Q: What does r2SCAN give for Ti2TaZn (110) [P4/mmm] (film thickness 4.5 Å)?
A: The surface energy is 2.05 J/m².

Q: What does optB88-vdW give for the (101) surface of FePt5Zn4 [P4/mmm] (11.1 Å film) (remark: doubtful: it includes the strain energy of another functional's geometry)?
A: The surface energy is 2.24 J/m².

Q: What does rMS-RPBEl give for BaNiSi (101) [P4/nmm] (film thickness 11.1 Å) (remark: doubtful: it includes the strain energy of another functional's geometry)?
A: The surface energy is 0.63 J/m².

Q: What does PET-OMat-S (machine-learned potential) give for the (101) surface of Pt3Ga [I4/mcm] (9.0 Å film)?
A: The surface energy is 1.33 J/m².